formula & symmetry & case & functional & remark & result \\
\hline
surface reaction Al(CH₃CH(CH₂)CH₃)(C5H5)* → Al(CH₃CH(CH₂)CH₃)* + C5H5* on Al₃Sc(111) (Al/Sc termination) & - & - & rev-vdW-DF2 & this method puts whole depositions too far uphill & reaction energy with each species adsorbed separately -0.95 eV \\
gaseous Fe(CO)4(CNMe) & - & name: tetracarbonyl(methyl isocyanide)iron & B2GP-PLYP-D3(BJ)//ωB97X-D3(BJ) & not checked against measurements; the double hybrid and the other functionals disagree & vertical ionization energy 9.00 eV; IP_ad 8.55 eV \\
Si(OH)₂(NH₂)(OSiH₃)(aq) + H₃PO₄(aq) → Si(OH)₂(NH₂)(OP(O)(OH)₂)(aq) + SiH₃(OH)(aq) & - & purely implicit solvation in pure water, undissociated molecules at 1 M & r²SCAN-D4/SMD//B3LYP-D4 & checked against only a few measurements & ΔG at 25 °C -4.4 kJ mol⁻¹ \\
gaseous Si2Cl6⁺ & - & doublet, cation of: hexachlorodisilane (HCDS) & ωB97X-D3(BJ) & - & r(Si-Si) 2.616 angstrom; centre-to-ligand Si–Cl distance 1.980 angstrom; Cl-Si-Cl angle (at the central atom) 116 degrees; Cl-Si-Si angle (at the central atom) 101 degrees \\
gaseous Mo(CH3)I3 & - & - & PW6B95-D3(BJ)//ωB97X-D3(BJ) & the singlet is spin-contaminated, so the true gap may be twice this & singlet energy relative to the triplet 33.5 kJ mol⁻¹ \\
crystalline InAs (F-43m) containing 6.25 Si_In impurities per hundred In sites (1.1×10²¹ cm⁻³) & - & periodically repeated neutral impurity, at the pure host's r2SCAN+rVV10 lattice constants, SOC not included & HSE06 on r²SCAN geometries & not checked against measurements & number of free electrons donated by each dopant atom 1; calculated host E_g without dopants 0.377 eV \\
fluorinated wurtzite ZnO(10-10), with 11.9 F per nm² & - & ligand transfer F* + Ga(CH3)3 → CH3* + GaF(CH3)2, which hands CH3 to a top Zn atom (originally bonded to 4 F and 1 O), 1.34 nm² cell & r²SCAN+rVV10 & the surface is metastable, as it has a lower form & ZPE(TS) − ZPE(adsorbed state) -0.01 eV; ΔZPE of the transition state relative to the separated reactants 0.00 eV; zero-point energy correction to the pre-reaction adsorption energy 0.01 eV; ZPVE correction to ΔE_rxn (separated products relative to separated reactants) 0.00 eV \\
bare Cu(111) surface & - & reaction AlMe2(OiPr) → AlMe(OiPr)* + Me* (AlMe2(OiPr) = isopropoxodimethylaluminium) at a full inhibitor layer of acetylacetone (enol) (bound by Hacac → C5H7O2* + ½ H2; 2.7 per nm²), less one molecule per cell,, supercell area 1.48 nm², p_gas = 10 Pa & transition-state theory on rev-vdW-DF2//r²SCAN+rVV10 & not checked against measurements; a lower path may exist; from a constrained structure, not a true saddle; the inhibitors move aside, over an unknown barrier; with estimated vibrations & k_B T² d ln k/dT for the reaction from the adsorbed state at 250 °C 0.94 eV; lg(k/s⁻¹) for the reaction starting from the adsorbed state, 250 °C 4.0; log10 k_r (reverse reaction, k_r in s⁻¹) at 250 °C 10.7; log10 of the forward turnover frequency in s⁻¹ at 250 °C, neglecting the reverse reaction 3.6 \\
polar Pca2₁ phase of ZrO₂ with 6.25 cat.% Gd and compensating vacancies on 1.56% of O sites & - & lattice-matched to the polar phase's (111) plane under -2% biaxial strain, own minimum-energy orientation, cation disorder from a single Zr₃₀Gd₂O₆₃ SQS & HSE06 on r²SCAN+rVV10 geometries & not checked against measurements; the polar phase is strongly distorted; the best-oriented polar phase is strongly distorted; 4f levels left out & highest occupied level relative to that of the polar Pca2_1 film, aligned at the anions 0.00 eV; CBM relative to the polar Pca21 film's CBM, anion-aligned 0.00 eV \\
water-induced Si–F bond scission in the Si(SiH₃)₃–F cluster model of post-halogen-etch Si in aqueous media & - & associative route in pure H₂O, 3 explicit waters in addition to the reactants & PBE0-D3(BJ)/SMD//B3LYP-D4 & this method missed its lab check & ΔG(separated reactants → reactant complex) at 25 °C 19.6 kJ mol⁻¹; Gibbs free energy of the intermediate (adduct) relative to the separated reactants at 25 °C 70.4 kJ mol⁻¹; ΔG_TS2 (Si-F breaking + 2 H transfers, T = 25 °C, relative to the free reactants) 73.5 kJ mol⁻¹; relative free energy of the product complex (PC) at 25 °C, with the sum of the isolated reactants set to zero 18.5 kJ mol⁻¹ \\
the gas-phase dissociative ionization e⁻ + GaCl3(PMe3) → GaCl2(PMe3)⁺ + Cl + 2 e⁻ & - & - & B2GP-PLYP-D3(BJ)//ωB97X-D3(BJ) & not checked against measurements & thermochemical threshold at 0 K 10.43 eV \\
the gas-phase dissociation ReOF3 → ReOF2 + F & - & - & B2GP-PLYP-D3(BJ)//ωB97X-D3(BJ) & not checked against measurements & BDE at 0 K 4.03 eV \\
reaction AlH(EtCp)* → Al(EtCp)* + H* on Al-terminated RuAl(100) & - & - & RPBE//rev-vdW-DF2 & this method puts whole depositions too far uphill & reaction energy with each species adsorbed separately 0.44 eV \\
gaseous MoBr(CO)4 & - & name: bromotetracarbonylmolybdenum & ωB97M-V//ωB97X-D3(BJ) & - & Mo 4d character of the added electron's orbital in the geometry-optimised anion 54 %; O 2p character of the added electron's orbital in the geometry-optimised anion 20 %; C 2p character of the added electron's orbital in the geometry-optimised anion 14 %; Br 4p character of the added electron's orbital in the geometry-optimised anion 7 %; √⟨r²⟩ of the excess-electron orbital at the anion's equilibrium structure 1.9 angstrom \\
reactant complex of the gas-phase ligand exchange WH2Cp2 + AlCl3 → WHCp2Cl + AlHCl2 & - & calculated as a singlet & r²SCAN-D4//ωB97X-D3(BJ) & not checked against measurements & relative enthalpy at 298 K (vs. separated reactants) -139.4 kJ mol⁻¹ \\
N on O's site in amorphous Ga2O3 & - & at an O site originally bonded to Ga at 1.86 Å, Ga at 1.94 Å, Ga at 2.05 Å, Ga at 2.08 Å & r2SCAN & a learned potential made the glass; not checked against measurements, and a related check on crystals missed; a single hole may be bound too weakly; one site in one model & effective correlation energy U -0.20 eV \\
Al₃YN₄ & Cm, monoclinic & indium replacing aluminum (In_Al), alloy with ordered site occupancy, 2a crystallographic site with 4 adjacent nitrogen atoms, 1.96 Å away on average & r²SCAN with HSE06 band edges & a lower state may be missing & zero-phonon line for hole capture in charge state -2 3.36 eV; relaxation energy E_rel (hole capture, initial charge -2) 0.68 eV; avg. phonon energy (h⁺ capture at q = -2) 56 meV; lower limit on the Huang–Rhys factor for hole capture by a center of charge -2 12.3; classical barrier height E_b for nonradiative h⁺ capture at q = -2 2.61 eV; emission linewidth at 300 K for hole capture by the -2 charge state 0.52 eV \\
diamond (C) & - & magnesium substitutional (Mg_C), charge 0, spin 1, about C3v symmetry, nucleus: C with 3 C at 1.48 to 1.49 Å and 1 Mg at 1.86 Å, with the most spin, mean of 3 alike & PBEsol on HSE06 geometries & not a gapped ground state in this method & A_iso(¹³C) 14.9 MHz; anisotropic ¹³C HFC A_aniso (A∥ = A_iso + 2A_aniso) 19.8 MHz; spin-up minus spin-down electron count in the atom's Voronoi cell 0.322 electrons \\
wurtzite AlN doped with 16.7% Sc on the cation sites & - & (0001) growth plane, 0% biaxial strain, disorder represented by a single quasi-random Al₄₀Sc₈N₄₈ supercell & r²SCAN+rVV10 & - & theoretical density 3.338 g/cm3; effective polar phonon frequency for E ⊥ c 644 cm-1; effective polar phonon frequency (∥ c) 553 cm-1 \\
gaseous MoO2Cl2(OMe2) & - & name: dichloro(dimethyl ether)dioxomolybdenum & binary-encounter-Bethe (BEB) theory on Hartree-Fock orbitals with an ωB97M-V threshold & not checked against measurements; Hartree-Fock's electronic state may differ from DFT's & maximum total electron-impact ionization cross section 18.4 Å²; electron impact energy at maximum σ_ion 85 eV \\
gaseous BF(NH2) & - & name: amidofluoroboron & ωB97X-D3(BJ) & - & net atomic charge of boron in the Hirshfeld scheme 0.16 e; net atomic charge of fluorine in the Hirshfeld scheme -0.16 e; Hirshfeld partial charge on the amido ligand 0.00 e; Hirshfeld spin population on the B atom 0.81; Hirshfeld spin population on the F atom 0.09; amido ligand spin population (Hirshfeld) 0.10 \\
bulk MgCl2 & R-3m & etch reaction MgCl2(s) + 2 N2H4(g) → MgCl2(N2H4)2(g) & HSE06-D3(BJ)//r²SCAN+rVV10 & only r2SCAN+rVV10 has a lab check's verdict & energy change of the overall reaction per etched atom 0.12 eV \\
amorphous In-Ga-Zn-O (In:Ga:Zn = 5:1:3) & - & O atom (bonded to 4 In; 3.26 Å from the defect) at an O vacancy (charge +2; the missing O was bonded to 2 In, 1 Ga and 1 Zn; nearest metals In at 2.3 Å, In at 2.3 Å, Zn at 2.5 Å, Ga at 2.9 Å and In at 3.3 Å) & r2SCAN & not checked against measurements; a learned potential made the glass; the structure isn't a minimum in HSE06; includes a lasting rearrangement of the glass; without the cell's charged background, about 0.2 eV higher per unit of positive charge; with the core hole its sign may differ & initial-state O 1s core-level binding energy shift relative to the O average in the defect-free film -0.10 eV; O 1s binding energy shift without final-state effects, relative to the same atom in the absence of the defect 0.13 eV \\
sinoite (Si₂N₂O) & - & phosphorus replacing silicon (P_Si), charge +1, C1 symmetry, atom: the defect's P, with 1 O and 3 N as neighbours & PBEsol at r²SCAN's lattice & - & highest single-atom vibrational wavenumber with all other atoms frozen 672 cm-1 \\